Calculated properties

compound & space group & case & functional & remark & result \\
\hline
Si-N cleavage reaction in silicon nitride wet etching by aqueous OH⁻ (model cluster Si(NH$_{2}$)$_{3}$-NH$_{2}$) & - & associative attack at 1 molar etchant, with 4 more water molecules included explicitly & DLPNO-CCSD(T)/CBS//B3LYP-D4 plus ωB97M-V/SMD solvation & this method missed its lab check & Gibbs free energy of the reactant complex relative to the separated reactants at 25 °C 28.0 kJ mol⁻¹; Gibbs energy of activation Δ‡G for TS1 measured from the isolated reactants (formation of the Si-O bond, 25 °C) 65.3 kJ mol⁻¹; Gibbs energy change from the separated reactants to the first intermediate (adduct) at 25 °C 38.1 kJ mol⁻¹; Gibbs energy ΔG of the 2nd intermediate (addition complex) relative to the infinitely separated reactants at 25 °C 13.4 kJ mol⁻¹; ΔG(separated reactants → Si-N cleavage TS3) at 25 °C 19.2 kJ mol⁻¹; ΔG of the product complex vs. separated reactants (25 °C) -47.4 kJ mol⁻¹ \\
polar orthorhombic (Pca21) ZrO2 with Se on 3.12% of the anion sites & - & stress-free, Zr32O62Se2 cell & r2SCAN+rVV10 & - & cell volume divided by the number of cation sites 34.61 Å^3; average anion off-centring along the polar direction, relative to the fluorite sites 0.346 angstrom \\
HfS$_{2}$ (P-3m1) with 5.56% of the S sites occupied by Br (1.7×10²¹ cm⁻³) & - & bulk layered compound, periodic impurities in the neutral charge state, lattice vectors from r2SCAN+rVV10 before doping, SOC off & HSE06 on r2SCAN+rVV10 geometries & not checked against measurements; unreliable, as the coarse k-mesh may polarize the carriers falsely & total spin moment per impurity 0.89 μB; magnetic moment of the bromine atom 0.00 μB; moment carried by the atoms neighbouring bromine 0.20 μB \\
Pt & Fm-3m & interstitial He, under 1 bar of He, if no compound forms & r2SCAN+rVV10 on rescaled r2SCAN geometries & not checked against measurements; run without spin, though r2SCAN would give the crystal moments & log10 of the helium solubility (atoms per host atom) at 100 °C -74.8; log10 of the helium solubility (atoms per host atom) at 400 °C -43.9; log10 of the helium solubility (atoms per host atom) at 800 °C -29.6 \\
Al$_{3}$Sc & Pm$\bar{3}$m & L12, pulled along [211], free to relax laterally and in shear & r2SCAN meta-GGA & - & lateral strain in the [01$\bar{1}$] direction at 1% elongation -0.1 %; lateral strain in the [01$\bar{1}$] direction at 2.5% elongation -0.4 %; lateral strain in the [01$\bar{1}$] direction at 5% elongation -0.6 %; lateral strain in the [01$\bar{1}$] direction at 7.5% elongation -0.9 %; lateral strain in the [01$\bar{1}$] direction at 10% elongation -1.2 %; lateral strain in the [01$\bar{1}$] direction at 12.5% elongation -1.4 % \\
amorphous HfO2 with 6.7 OH per nm², then modified (OH replaced by Cl: 6.7 per nm²) & - & recoil ejection of HfCl from the surface, kick along the outward normal to the group HfCl as a whole, which has 2 Hf-O and 3 Hf-Cl bonds to the surface and whose Hf lies 2.37 Å below the highest atom, 1.19 nm² cell at 0 K & HSE06 on r2SCAN geometries & not checked against measurements; a learned potential made the glass & frozen-fragment dissociation energy for loss of neutral HfCl 17.73 eV \\
HfZrO$_{4}$ & Pc & $\mathrm{Ge_{Hf}}$ center, overall spin moment 1 μB when the defect charge is -1, 0 μB when it is -2 & r2SCAN + one-dimensional multiphonon theory with HSE06 coupling & one charge is never the lowest (negative U); such values missed their lab check badly, and real capture can be far faster & electron capture cross section by direct multiphonon emission at 300 K for the defect in charge state -1 7.2e-18 cm² \\
Si(OCH$_{3}$)$_{4}$···Br pre-reaction complex for gas-phase abstraction leading to Si(OCH$_{2}$)(OCH$_{3}$)$_{3}$ + HBr & - & calculated as a doublet & ωB97X-D3(BJ) & - & ΔS(298 K, 1 bar) relative to separated reactants -104.2 J/(mol K); r(O–Br) for the extra bond linking the two reactants 2.59 angstrom; MBO(O–Br) for the additional bond between reactants 1 and 2 0.16; sum of Hirshfeld charges on the atoms of the first reactant 0.05 e; fragment spin population of reactant 1 0.14 \\
amorphous In-Zn oxide (In:Zn = 1:3) & - & Zn atom (bonded to 4 O at 1.98 to 2.03 Å), defect-free, quenched sample 7 & r2SCAN meta-GGA & such values missed their lab check; a learned potential made the glass; the sign means little, as η is near 1 & ⁶⁷Zn NQCC (C_Q) 10.2 MHz; asymmetry η$_{Q}$ of the quadrupole coupling tensor 0.93 \\
zircon (ZrSiO$_{4}$) & - & $\mathrm{P_{Si}}$–$\mathrm{N_{O}}$ complex, ground-state configuration in each charge state & HSE06 hybrid DFT & the supercell may bias an open shell's anisotropy; not checked against measurements & CTL (+1/0) referenced to the valence band edge, cell volume changed hydrostatically by -1.5% 1.666 eV; CTL (+1/0) referenced to the valence band edge, cell volume changed hydrostatically by +1.5% 1.707 eV; (+1/0) charge transition level above the VBM at -2% biaxial strain in the (001) plane 1.649 eV; (+1/0) charge transition level above the VBM at +2% biaxial strain in the (001) plane 1.697 eV; CTL (+1/0) from the valence band edge at -1% strain, [100] uniaxial loading, most favourable orientation 1.689 eV; CTL (+1/0) from the valence band edge at +1% strain, [100] uniaxial loading, most favourable orientation 1.701 eV \\
Langmuir–Hinshelwood step Ni(tmeda)Cl$_{2}$* + AlI$_{2}$* → Ni(tmeda)Cl* + AlClI$_{2}$* on Al-terminated Ni$_{2}$Al$_{3}$(10$\bar{1}$1) & - & tmeda: tetramethylethylenediamine & r2SCAN+rVV10//rev-vdW-DF2 & this method puts whole depositions too far uphill & energy change of the surface reaction, each species adsorbed on its own -0.79 eV \\
otherwise H-covered Si0.75Ge0.25(001)-2×1 & - & reaction Ge2H6(g) → GeH3* + GeH3* (dissociative adsorption) at the two atoms of one dimer (bare Si and bare Si), 2.41 nm² cell & rev-vdW-DF2//r2SCAN+rVV10 & not checked against measurements; one random arrangement of the alloy; other bonds change too; the product isn't quite the equation's & energy of reaction, from isolated reactants to product -1.28 eV \\
gaseous Cu(OAc) & - & name: (acetato)copper & binary-encounter-Bethe (BEB) theory on G0W0 levels//ωB97X-D3(BJ) & not checked against measurements & total electron-impact ionization cross section at the peak 12.0 Å²; electron energy at the ionization cross section maximum 100 eV \\
amorphous ternary oxide containing indium and gallium in a mole ratio of 3 to 1 & - & Ga atom (neighbours O at 1.84, 1.89, 1.96 and 2.04 Å; H at 1.69 Å; nearest metal In at 3.15 Å; 1.69 Å from the defect) at interstitial H (charge -1; as H on metal; nearest metals Ga at 1.7 Å, In at 2.0 Å, Ga at 2.6 Å, In at 3.6 Å and Ga at 3.7 Å) & HSE06 on r2SCAN geometries & such values missed their lab check; a learned potential made the glass; usually not the lowest form at this charge & ⁷¹Ga quadrupole coupling C_Q (eQV_zz/h) 10.6 MHz; asymmetry η$_{Q}$ of the quadrupole coupling tensor 0.48 \\
ferroelectric Pca2_1 Hf$_{0.5}$Zr$_{0.5}$O$_{2}$(001) film sandwiched between Nb(110) electrodes under short-circuit conditions & - & film: 8 cation layers, ordered alloy, single domain, electrodes: BCC Nb strained to film, interfaces: abrupt, polarization reference: cubic fluorite & PBEsol on r2SCAN+rVV10 geometries & the same calculation in r2SCAN+rVV10 missed its lab check; includes any change in the interface's bonding & change in electron barrier height on polarisation reversal (pointing away from the electrode minus towards it) 0.02 eV \\
near-interface O vacancy in HfO$_{2}$/Si(001) & - & 1.1 Å into the amorphous HfO2 from interface 1, the upper (001) face of Si against HfO2, total charge 0, reaction: the O vacancy + H2 → 2 H on its cations & r2SCAN + transition-state theory with a kT/h prefactor & one path at one site in one model; the bonds that change differ from those named; more than one step, with one saddle converged; the reactants have a lower arrangement; not checked against measurements & lg(k$_{f}$/s⁻¹), ZPE-corrected, at 125 °C 6.8; lg(k$_{f}$/s⁻¹), ZPE-corrected, at 400 °C 9.5 \\